DFT results

## wurtzite AlN, Os_{Al} defect, charge 0, spin 1/2, about Cs symmetry, nucleus: Al with 4 N at 1.88 to 1.91 Å, 3.25 Å from the atom with the most spin
PBEsol on HSE06 geometries results
²⁷Al quadrupolar coupling constant: 3.19 MHz
Voronoi spin population of the atom: 0.004 electrons